MnP-type NiSi with As substituted on Si sites at the (110) twin boundary (solute coverage of one atom per 0.68 nm²) was studied in r2SCAN meta-GGA (remark: not checked against measurements; the fracture surfaces are metastable), where its Rice-Wang ΔW_sep per solute, no solute migration to a better surface site after cleavage (< 0 embrittling) equals -0.65 eV, its W_sep(segregated) − W_sep(clean), as-cleaved solute position equals -0.15 J m-2 and its surface binding energy of the solute with respect to a substitutional site in bulk NiSi, solute left in place on cleavage, negative for binding equals -0.81 eV.
Ag impurity at the Σ7 (321)[1̄11] symmetric tilt grain boundary of face-centered cubic Cu (solute coverage of one atom per 0.96 nm²) was studied in DFT (PBEsol) (remark: only its sign in r2SCAN was checked against measurements), where its ΔW_sep per solute atom (Rice-Wang), solute at the most stable site of either fracture surface, negative for embrittlement equals -0.22 eV.
interstitial N at the Σ7 (321)[-111] symmetric tilt grain boundary in CsCl-type NiAl (solute coverage of one atom per 0.92 nm²) was studied in RPBE (remark: not checked against measurements), where its ΔW_sep per solute atom (Rice-Wang), solute at the most stable site of either fracture surface, negative for embrittlement equals -0.69 eV.
Within RPBE, interstitial F at the Σ5 (310)[001] STGB in L1_2-ordered Al₃Sc (solute coverage of one atom per 1.06 nm²) (remark: not checked against measurements) is found to have a ΔW_sep per solute atom (Rice-Wang), solute at the most stable site of either fracture surface, negative for embrittlement of -1.53 eV.
boron at the coincidence-lattice interface of molybdenum (110) with the nitrogen-terminated (111) face of TiN (one solute atom per 0.98 nm², with TiN strained 0.2% and -2.7% to fit a 14:13 surface-cell match at 0.8° rotation) was studied in DFT (PBEsol) (remark: the same calculation in r2SCAN missed its lab check; an idealized interface, with no sites tried inside the TiN; the fracture surfaces are metastable), where its ΔW_sep per solute atom (Rice-Wang), solute on the Mo fracture surface, negative for embrittlement equals -1.24 eV.
Al substituting for Si at the coincidence interface of Si-terminated CoSi2(111) with Ti(0001) (one solute atom per 0.86 nm², matched at 7:12 surface cells, rotated by 10.9°, Ti strained by -2.2% and -2.2%) was studied in RPBE (remark: the same calculation in r2SCAN missed its lab check; an idealized interface, with no sites tried inside the Ti; the partner has distorted; the fracture surfaces are metastable; the interface was relaxed in a higher electronic state; the conductor would break within itself first), where its Rice-Wang ΔW_sep per solute, solute retained on the cleaved CoSi₂ surface (< 0 embrittling) equals 0.22 eV.
Within RPBE, Mn at the coincidence interface of Ir(111) with O-terminated α-quartz SiO2(0001) (one solute atom per 0.83 nm², matched at 13:4 surface cells, rotated by 13.9°, SiO2 strained by -0.4% and -0.4%) (remark: the same calculation in r2SCAN missed its lab check; an idealized interface, with no sites tried inside the SiO2; the partner has distorted; a lower, rearranged form isn't counted; the fracture surfaces are metastable; the bare oxygen-rich face may have a lower form) is found to have a ΔW_sep per solute atom (Rice-Wang), solute on the Ir fracture surface, negative for embrittlement of 0.67 eV.
Within RPBE, Pd at the coincidence interface of Cu(111) with N-terminated TiN(111) (one solute atom per 0.66 nm², matched at 4:3 surface cells, rotated by 30°, TiN strained by -2.4% and -2.4%) (remark: the same calculation in r2SCAN missed its lab check; an idealized interface, with no sites tried inside the TiN) is found to have a Rice-Wang ΔW_sep per solute, solute retained on the cleaved TiN surface (< 0 embrittling) of 1.44 eV.
Sc at the Σ3 (112)[1-10] symmetric tilt grain boundary in bcc Mo (one solute atom per 0.73 nm²) was studied in RPBE (remark: only its sign in r2SCAN was checked against measurements), where its ΔW_sep per solute atom (Rice-Wang), solute at the most stable site of either fracture surface, negative for embrittlement equals -1.10 eV.
Within RPBE, substitutional S at the Al site of the Σ5 (210)[001] symmetric tilt grain boundary in CsCl-type RuAl (solute coverage of one atom per 1.19 nm²) (remark: not checked against measurements) is found to have a Rice-Wang ΔW_sep per solute, no solute migration to a better surface site after cleavage (< 0 embrittling) of -0.94 eV.
substitutional Sb on Si sites at the (114)[11̄0] symmetric tilt grain boundary of C11b-MoSi₂ (solute coverage of one atom per 0.81 nm²) was studied in DFT (PBEsol) (remark: not checked against measurements; the fracture surfaces are metastable), where its ΔW_sep per solute atom (Rice-Wang), solute at the most stable site of either fracture surface, negative for embrittlement equals -2.03 eV.
Within r2SCAN meta-GGA, interstitial F at the coincidence interface of Si-terminated CoSi2(111) with N-terminated wurtzite AlN(000-1) (one solute atom per 1.10 nm², with AlN strained 0.7% and 0.7% to fit a 9:13 surface-cell match at 13.9° rotation) (remark: this method missed its lab check; an idealized interface, with no sites tried inside the AlN; a lower, rearranged form isn't counted; a lower, rearranged form on a fracture surface isn't counted; the conductor would break within itself first; includes a transfer of charge that parted faces wouldn't have) is found to have a Rice-Wang ΔW_sep per solute, solute retained on the cleaved AlN surface (< 0 embrittling) of 0.03 eV and a solute effect on work of separation, ΔW_sep per unit area, solute on the AlN cleavage surface of 0.00 J m-2.
Si at the coincidence interface of Cu(111) with Si-terminated 3C-SiC(111) (one solute atom per 0.72 nm², with SiC strained -1.4% and -1.4% to fit a 13:9 surface-cell match at 13.9° rotation) was studied in RPBE (remark: the same calculation in r2SCAN missed its lab check; an idealized interface, with no sites tried inside the SiC; the conductor would break within itself first; includes a transfer of charge that parted faces wouldn't have), where its Rice-Wang ΔW_sep per solute, solute retained on the cleaved SiC surface (< 0 embrittling) equals -0.64 eV.
Ni at the Σ11 (113)[1-10] symmetric tilt grain boundary in fcc Rh (one solute atom per 0.84 nm²) was studied in RPBE (remark: only its sign in r2SCAN was checked against measurements), where its ΔW_sep per solute atom (Rice-Wang), solute at the most stable site of either fracture surface, negative for embrittlement equals -0.16 eV.
Within r2SCAN meta-GGA, B substituting for Si at the coincidence interface of C54 TiSi2(001) with Si-terminated 3C-SiC(111) (area per solute 0.59 nm², commensurate at 3:7 surface cells, twist angle of 10.7°, in-plane strains of 1.6% and 1% in SiC, lattice axes labelled a < b < c) (remark: this method missed its lab check; an idealized interface, with no sites tried inside the SiC; includes a transfer of charge that parted faces wouldn't have) is found to have a Rice-Wang ΔW_sep per solute, solute retained on the cleaved SiC surface (< 0 embrittling) of -0.46 eV and a solute effect on work of separation, ΔW_sep per unit area, solute on the SiC cleavage surface of -0.12 J m-2.
As on the Si site at the coincidence interface between B20 CoSi(001) and O-terminated α-quartz SiO₂(0001) (one solute atom per 1.54 nm², with SiO₂ strained 2.9% and 1.8% to fit a 8:7 surface-cell match at 0° rotation) was studied in r2SCAN meta-GGA (remark: this method missed its lab check; an idealized interface, with no sites tried inside the SiO2; the partner has distorted; the host has moments that may be an artifact; the interface was relaxed in a higher electronic state; the conductor would break within itself first; the fracture surfaces are metastable; the bare oxygen-rich face may have a lower form), where its Rice-Wang ΔW_sep per solute, solute retained on the cleaved CoSi surface (< 0 embrittling) equals -1.13 eV and its solute effect on work of separation, ΔW_sep per unit area, solute on the CoSi cleavage surface equals -0.12 J m-2.
Within r2SCAN meta-GGA, manganese at the coincidence-lattice interface of molybdenum (110) with the tantalum-terminated (0001) face of WC-type TaN (one solute atom per 1.05 nm², with TaN strained 1.4% and -0.7% to fit a 15:14 surface-cell match at 0.4° rotation) (remark: this method missed its lab check; an idealized interface, with no sites tried inside the TaN; the host has moments that may be an artifact) is found to have a ΔW_sep per solute atom (Rice-Wang), solute on the Mo fracture surface, negative for embrittlement of -0.52 eV and a change in work of separation per area for cleavage that leaves the solute on molybdenum of -0.08 J m-2.
Within r2SCAN meta-GGA, boron incorporated interstitially at the coincidence phase boundary between (111)-oriented Al₃Sc and Ti-terminated, (111)-oriented TiN (one solute atom per 0.87 nm², with TiN strained -3.4% and -3.4% to fit a 1:4 surface-cell match at 0° rotation) (remark: this method missed its lab check; an idealized interface, with no sites tried inside the TiN; the conductor would break within itself first) is found to have a Rice-Wang ΔW_sep per solute, solute retained on the cleaved Al₃Sc surface (< 0 embrittling) of -0.57 eV and a solute effect on work of separation, ΔW_sep per unit area, solute on the Al₃Sc cleavage surface of -0.11 J m-2.
the Cl-decorated coherent Ir(111)/Ru(0001) interface (one impurity atom per 0.77 nm², near-coincidence match of 1:1 surface cells, in-plane rotation 0°, misfit accommodated by straining the ruthenium 0.5% and 0.5%) was studied in DFT (PBEsol) (remark: the same calculation in r2SCAN missed its lab check; an idealized interface, with no sites tried inside the Ru; the conductor would break within itself first), where its ΔW_sep per solute atom (Rice-Wang), solute on the Ru fracture surface, negative for embrittlement equals -6.12 eV.
Within r2SCAN meta-GGA, W at the coincidence interface of Mo(110) with Ti(0001) (one solute atom per 1.05 nm², matched at 15:14 surface cells, rotated by 0.4°, Ti strained by 1.4% and -0.6%) (remark: this method missed its lab check; an idealized interface, with no sites tried inside the Ti; the partner has distorted; a lower, rearranged form isn't counted; the host has moments that may be an artifact) is found to have a ΔW_sep per solute atom (Rice-Wang), solute on the Mo fracture surface, negative for embrittlement of 0.50 eV and a change in work of separation per area for cleavage that leaves the solute on molybdenum of 0.08 J m-2.
Within DFT (PBEsol), interstitial C at the metastable form of the coincidence interface of C54 TiSi2(001) with N-terminated TiN(111) (area per solute 1.38 nm², commensurate at 7:19 surface cells, twist angle of 4.2°, in-plane strains of -3.1% and -3.6% in TiN, lattice axes labelled a < b < c) (remark: the same calculation in r2SCAN missed its lab check; an idealized interface, with no sites tried inside the TiN; the clean interface may be only metastable; the fracture surfaces are metastable; the conductor would break within itself first) is found to have a Rice-Wang ΔW_sep per solute, solute retained on the cleaved TiSi₂ surface (< 0 embrittling) of -0.31 eV.
interstitial C at the coincidence interface of tetragonal MoSi2(110) with TiN(001) (one solute atom per 1.06 nm², matched at 6:12 surface cells, rotated by 1.7°, TiN strained by 2.7% and -3.8%) was studied in RPBE (remark: the same calculation in r2SCAN missed its lab check; an idealized interface, with no sites tried inside the TiN), where its Rice-Wang ΔW_sep per solute, solute retained on the cleaved TiN surface (< 0 embrittling) equals 1.35 eV.
Within RPBE, As substituting for Si at the (103)[010] symmetric tilt grain boundary in C11b WSi2 (one solute atom per 1.00 nm²) (remark: not checked against measurements) is found to have a Rice-Wang ΔW_sep per solute, no solute migration to a better surface site after cleavage (< 0 embrittling) of -1.05 eV.
Fe at the coincidence interface of Cu(111) with β-Si3N4(0001) (one solute atom per 0.50 nm², matched at 9:1 surface cells, rotated by 0°, Si3N4 strained by -0.3% and -0.3%) was studied in DFT (PBEsol) (remark: the same calculation in r2SCAN missed its lab check; an idealized interface, with no sites tried inside the Si3N4; the conductor would break within itself first; the fracture surfaces are metastable; includes a transfer of charge that parted faces wouldn't have), where its Rice-Wang ΔW_sep per solute, solute retained on the cleaved Si₃N₄ surface (< 0 embrittling) equals 0.13 eV.